- GaNi9Nb2 (P4/mmm): r2SCAN bare Drude plasma energy 2.21 eV, minimum unscreened ħω_p over polarizations 1.71 eV, lowest plasmon excitation energy 16.16 eV, solar absorptance of an opaque sample 37 %, luminous transmittance of a 10 nm thick film 12 %, spectral extent of optical hyperbolicity 0.00 eV
- Th2Rh6B (Fm-3m): r2SCAN bare Drude plasma energy 5.05 eV, lowest plasmon excitation energy 12.63 eV, solar absorptance of an opaque sample 48 %, luminous transmittance of a 10 nm thick film 31 %, average interband contribution to Im(ε) in the 800–2500 nm range 21
- Ru2LaC2 (Fddd): r2SCAN bare Drude plasma energy 3.46 eV, minimum unscreened ħω_p over polarizations 2.61 eV, lowest plasmon excitation energy 12.00 eV, solar absorptance of an opaque sample 51 %, luminous transmittance of a 10 nm thick film 22 %, spectral extent of optical hyperbolicity 0.00 eV
- CrWSi4 (P4/mmm): r2SCAN bare Drude plasma energy 2.09 eV, minimum unscreened ħω_p over polarizations 1.87 eV, solar absorptance of an opaque sample 55 %, luminous transmittance of a 10 nm thick film 25 %, spectral extent of optical hyperbolicity 0.00 eV, average interband contribution to Im(ε) in the 800–2500 nm range 5.6
- AlMg11Ca (C2/m): r2SCAN bare Drude plasma energy 4.70 eV, minimum unscreened ħω_p over polarizations 4.45 eV, lowest plasmon excitation energy 10.93 eV, plasmonic figure of merit −ε′/ε″ at 633 nm 1.8, solar absorptance of an opaque sample 17 %, luminous transmittance of a 10 nm thick film 22 %
- MoCr4Pt (F-43m): r2SCAN bare Drude plasma energy 3.60 eV, lowest plasmon excitation energy 12.43 eV, solar absorptance of an opaque sample 35 %, luminous transmittance of a 10 nm thick film 10 %, average interband contribution to Im(ε) in the 800–2500 nm range 61
- AlGaAu2La (P4/nmm): r2SCAN bare Drude plasma energy 5.05 eV, minimum unscreened ħω_p over polarizations 4.59 eV, lowest plasmon excitation energy 11.91 eV, plasmonic figure of merit −ε′/ε″ at 633 nm 0.13, solar absorptance of an opaque sample 39 %, luminous transmittance of a 10 nm thick film 28 %
- Sc2OsZn (P4/mmm): r2SCAN bare Drude plasma energy 4.81 eV, minimum unscreened ħω_p over polarizations 4.45 eV, lowest plasmon excitation energy 12.74 eV, solar absorptance of an opaque sample 47 %, luminous transmittance of a 10 nm thick film 23 %, spectral extent of optical hyperbolicity 0.25 eV